First-principles data

| Formula | Space group | System | Method | Remark | Result |
|---|---|---|---|---|---|
| alpha-quartz SiO2 | P3221 | Al on Si's site next to N on O's site, charge 0, spin 1, about C1 symmetry, nucleus: O with 2 Si at 1.59 to 1.62 Å, 2.61 Å from the atom with the most spin | PBEsol on HSE06 geometries | - | isotropic ¹⁷O hyperfine coupling a -8.33 MHz; axial ¹⁷O hyperfine coupling b (A∥ = a + 2b) -3.49 MHz; quadrupole coupling eQVzz/h of ¹⁷O -4.69 MHz; net spin on the atom (in its Voronoi cell) 0.049 electrons |
| B4 ZnO | - | Cr_Zn defect, charge +2, spin 1, about C3v symmetry, nucleus: O with 4 Zn at 1.94 to 1.99 Å, 3.79 Å from the atom with the most spin, mean of 6 alike | DFT-HSE06 | - | isotropic ¹⁷O hyperfine coupling a -0.48 MHz; axial ¹⁷O hyperfine coupling b (A∥ = a + 2b) -0.21 MHz; quadrupole coupling eQVzz/h of ¹⁷O 0.32 MHz; field-gradient asymmetry η 0.59; net spin on the atom (in its Voronoi cell) 0.001 electrons; net p spin on the atom (in its PAW sphere) 0.001 electrons |
| corundum (Al₂O₃) | - | Zn_Al defect, charge +1, spin 1, about C3 symmetry, nucleus: O with 3 Al at 1.85 to 1.96 Å and 1 Zn at 1.93 Å, 2.71 Å from the atom with the most spin, mean of 3 alike | r2SCAN on HSE06 geometries | in a test radical the isotropic part was over 25% off the all-electron value | isotropic ¹⁷O hyperfine coupling a -13.2 MHz; axial ¹⁷O hyperfine coupling b (A∥ = a + 2b) -13.7 MHz |
| InGaZnO₄ | P2/m | nearest-neighbor V_Ga–W_In pair, Ga and Zn ordered in rows, charge +1, spin 1/2, on the In site with 6 O at a mean 2.19 Å, about C1 symmetry, nucleus: O with 2 Ga at 1.90 to 1.91 Å and 1 Zn at 2.00 Å, 2.61 Å from the atom with the most spin | DD-PBE0 on HSE06 geometries | not fully relaxed | isotropic ¹⁷O hyperfine coupling a -5.72 MHz; axial ¹⁷O hyperfine coupling b (A∥ = a + 2b) -5.99 MHz; quadrupole coupling eQVzz/h of ¹⁷O 4.91 MHz; net spin on the atom (in its Voronoi cell) 0.030 electrons |
| beta-Ga₂O₃ | C2/m | P_O defect, charge 0, spin 1/2, on the O site with 3 Ga at a mean 1.91 Å, about Cs symmetry, nucleus: O with 4 Ga at 1.85 to 2.18 Å, 2.89 Å from the atom with the most spin | DFT-HSE06 | this charge is never the stable one | isotropic ¹⁷O hyperfine coupling a -15.4 MHz; axial ¹⁷O hyperfine coupling b (A∥ = a + 2b) -3.74 MHz; quadrupole coupling eQVzz/h of ¹⁷O -2.38 MHz; field-gradient asymmetry η 0.14; net spin on the atom (in its Voronoi cell) 0.021 electrons; net s spin on the atom (in its PAW sphere) 0.002 electrons |
| ferroelectric orthorhombic HfO₂ | - | Al_Hf defect, charge +1, spin 1, about C1 symmetry, nucleus: O with 1 Al at 2.02 Å and 2 Hf at 2.16 to 2.31 Å, with the most spin, mean of 2 alike | DD-PBE0 on HSE06 geometries | a lower, rearranged state exists; the electron may be partly the host's own | isotropic ¹⁷O hyperfine coupling a -22.9 MHz; axial ¹⁷O hyperfine coupling b (A∥ = a + 2b) -60.0 MHz; quadrupole coupling eQVzz/h of ¹⁷O -13.0 MHz; net spin on the atom (in its Voronoi cell) 0.795 electrons |
| sinoite (Si₂N₂O) | - | Fe_Si defect, charge -2, spin 2, about C1 symmetry, nucleus: O with 1 Si at 1.56 Å and 1 Fe at 1.88 Å, 1.88 Å from the atom with the most spin | r2SCAN on HSE06 geometries | in a test radical the isotropic part was over 25% off the all-electron value | isotropic ¹⁷O hyperfine coupling a -12.2 MHz; axial ¹⁷O hyperfine coupling b (A∥ = a + 2b) -1.33 MHz |
| alpha-quartz GeO₂ | P3₁21 | B_Ge defect, charge +1, spin 1, about C1 symmetry, nucleus: O with 1 B at 1.48 Å and 1 Ge at 1.83 Å, 2.4 Å from the atom with the most spin | r2SCAN on HSE06 geometries | a lower, rearranged state exists; in a test radical the isotropic part was over 25% off the all-electron value | isotropic ¹⁷O hyperfine coupling a -30.3 MHz; axial ¹⁷O hyperfine coupling b (A∥ = a + 2b) -40.0 MHz |
| ordered Hf₀.₅Zr₀.₅O₂ | Pc | Oᵢ defect, polar orthorhombic phase, Hf and Zr in alternate (001) planes, charge -1, spin 1/2, about C1 symmetry, nucleus: O with 2 Hf at 2.06 to 2.15 Å and 1 Zr at 2.09 Å, 2.51 Å from the atom with the most spin | DFT-HSE06 | this charge is never the stable one | isotropic ¹⁷O hyperfine coupling a -5.13 MHz; axial ¹⁷O hyperfine coupling b (A∥ = a + 2b) -4.50 MHz; quadrupole coupling eQVzz/h of ¹⁷O 1.91 MHz; field-gradient asymmetry η 0.28; net spin on the atom (in its Voronoi cell) 0.024 electrons; net s spin on the atom (in its PAW sphere) 0.001 electrons |
| bixbyite In₂O₃ | - | nearest-neighbor Si_In–N_O pair, charge +3, spin 1/2, on the In site with 6 O at a mean 2.19 Å, about C1 symmetry, nucleus: O with 1 Si at 1.82 Å and 3 In at 2.20 to 2.33 Å, 2.7 Å from the atom with the most spin | DD-PBE0 on HSE06 geometries | - | isotropic ¹⁷O hyperfine coupling a -10.8 MHz; axial ¹⁷O hyperfine coupling b (A∥ = a + 2b) -4.38 MHz; quadrupole coupling eQVzz/h of ¹⁷O -2.93 MHz; net spin on the atom (in its Voronoi cell) 0.025 electrons |
| rutile SnO2 | P42/mnm | N on O's site, charge +2, spin 1/2, about C1 symmetry, nucleus: O with 3 Sn at 2.07 to 2.09 Å, 2.55 Å from the atom with the most spin | DD-PBE0 on HSE06 geometries | this charge is never the stable one | isotropic ¹⁷O hyperfine coupling a -4.51 MHz; axial ¹⁷O hyperfine coupling b (A∥ = a + 2b) -9.29 MHz; quadrupole coupling eQVzz/h of ¹⁷O 6.72 MHz; net spin on the atom (in its Voronoi cell) 0.048 electrons |
| monoclinic ZrO2 | P21/c | interstitial C, charge -1, spin 1/2, about C1 symmetry, nucleus: O with 4 Zr at 2.16 to 2.31 Å, 2.69 Å from the atom with the most spin | DFT-HSE06 | this charge is never the stable one | isotropic ¹⁷O hyperfine coupling a -19.6 MHz; axial ¹⁷O hyperfine coupling b (A∥ = a + 2b) -5.75 MHz; quadrupole coupling eQVzz/h of ¹⁷O 0.88 MHz; field-gradient asymmetry η 0.85; net spin on the atom (in its Voronoi cell) 0.041 electrons; net s spin on the atom (in its PAW sphere) 0.002 electrons |